First-principles data

| formula | space group | system | theory | remark | result |
|---|---|---|---|---|---|
| reactant complex of the gas-phase protolysis Cu(acac)2 + H2O2 → Cu(acac)(OOH) + Hacac | - | doublet; Hacac: acetylacetone (enol), acac: acetylacetonate | PW6B95-D3(BJ)//ωB97X-D3(BJ) | not checked against measurements | enthalpy at 298 K relative to the separated reactants -36.9 kJ/mol |
| amorphous HfOF2 | - | ligand transfer F* + Sn(acac)2 → acac* + SnF(acac), which hands acac to a top Hf atom (originally bonded to 6 F), 1.39 nm² cell | r²SCAN+rVV10 | this method missed its lab check on barriers; a lower path may exist; one site of one small amorphous model | activation barrier (from the adsorbed state) 0.19 eV; transition-state energy (relative to the separated reactants) -1.14 eV; reverse barrier (from the adsorbed products) 0.64 eV |
| gaseous Sc(NMe2)2(OH) | - | name: bis(dimethylamido)(hydroxo)scandium | binary-encounter-Bethe (BEB) theory on Hartree-Fock orbitals with an ωB97M-V threshold | not checked against measurements | total electron-impact ionization cross section at 50 eV 19.7 Å²; total electron-impact ionization cross section at 70 eV 21.0 Å²; total electron-impact ionization cross section at 100 eV 20.7 Å²; total electron-impact ionization cross section at 200 eV 16.7 Å²; total electron-impact ionization cross section at 500 eV 9.92 Å²; total electron-impact ionization cross section at 1000 eV 6.04 Å² |
| the reaction Al(CH3)2Cl* → Al(CH3)2* + Cl* on Al-terminated RuAl(100) precovered with 5.6 Cl per nm² | - | 1.07 nm² cell | harmonic transition-state theory on rev-vdW-DF2 | this method missed its lab check on clean surfaces' barriers; the search may have missed a lower arrangement of the layer; any barrier to entering the layer is left out; only an estimate, as no saddle converged; may be too fast, as any rise to the separated fragments isn't counted | log10 of the reaction probability per collision from the gas (300 °C, if the layer doesn't block it) -1.8 |
| hydroxylated (101) face of α-cristobalite SiO$_{2}$ with 4.9 OH nm⁻² present as single silanols | - | band of the O-H stretch of weakly hydrogen-bonded OH bonded to Si (the higher in wavenumber of 2 such; 2 modes per cell) at the reacting site before the step O-H* + BCl3 → O-BCl2* + HCl, in-plane cell area of 1.6 nm² | GGA-PBEsol | not checked against measurements | infrared intensity (per cell, field normal to the surface) 3.4 km/mol |
| baddeleyite (zirconium(IV) oxide) | - | ($\mathrm{Nb_{Zr}}$–$\mathrm{N_{O}}$) defect complex, charge -1, spin 1/2, on the O site with 4 Zr at a mean 2.21 Å, about C1 symmetry, nucleus: Zr with 6 O at 2.07 to 2.31 Å and 1 N at 2.19 Å, 3.34 Å from the atom with the most spin | PBEsol on HSE06 geometries | - | net spin on the atom (in its Voronoi cell) 0.025 electrons |
| near-interfacial Al atom occupying one Si site in a stack of SiO$_{2}$ on the polar planes of 4H-SiC | - | 0.6 Å into the 4H-SiC from interface 1, the Si face, (0001), of 4H-SiC against SiO2, at a site bonded to 3 C + 1 O, Fermi level at the VBM of 4H-SiC, against fcc Al and Si | r²SCAN | one site in one model; not checked against measurements | formation energy (charge 0) 1.41 eV; formation energy (charge -1) 1.52 eV |
| amorphous In-Ga-Zn oxide (In:Ga:Zn = 3:2:1) | - | In atom (bonded to 5 O at 2.09 to 2.38 Å), defect-free, quenched sample 4 | r²SCAN | such values missed their lab check, which had only other elements; a learned potential made the glass | quadrupole coupling C_Q of ¹¹⁵In 212 MHz; field-gradient asymmetry η 0.41 |
| bixbyite In2O3 | Ia-3 | Cr on In's site, charge +2, spin 1/2, on the In site with 6 O at a mean 2.19 Å, about C2 symmetry, nucleus: O with 1 Cr at 1.82 Å and 3 In at 2.32 to 2.36 Å, 1.82 Å from the atom with the most spin, mean of 2 alike | PBEsol on HSE06 geometries | the sign means little, as η is near 1 | quadrupole coupling eQVzz/h of ¹⁷O 3.01 MHz |
| aqueous oxidation of the Si-P bond of Si(OH)3-PH2 (a cluster model of phosphorus-doped silicon) by H2O2 | - | 3 more waters included explicitly, 1 mol dm⁻³ etchant, oxidation proceeds stepwise | ωB97M-V/SMD//B3LYP-D4 | this method missed its lab check; the change with temperature is unreliable; a lower path may exist | Gibbs energy barrier at 80 °C (largest rise from the reactants or any minimum reached first) 125.8 kJ/mol; log10 of the Eyring rate per bond in s⁻¹ (80 °C, 1 mol/L of etchant) -5.7 |
| HfZrO4 | Pc | La on Hf's site next to a vacancy of O, polar orthorhombic phase, Hf and Zr in alternate (001) planes, charge 0, spin 1/2, on the O site with 2 Hf and 1 Zr at a mean 2.11 Å, about C1 symmetry, nucleus: O with 1 Hf at 2.10 Å, 2 Zr at 2.13 to 2.26 Å and 1 La at 2.49 Å, 5.95 Å from the atom with the most spin | r²SCAN on HSE06 geometries | - | net spin on the atom (in its Voronoi cell) 0.009 electrons |
| interstitial O near the SiO$_{2}$/Si(001) interface under 1.5% biaxial tensile strain | - | 5.1 Å into the amorphous SiO2 from interface 2, bonded to 1 O + 1 Si at charge 0, bonded to 2 Si at charge -2, Fermi level at the VBM of Si, against O2 molecules | HISS | one site in one model; not checked against measurements | formation energy (charge 0) 1.38 eV |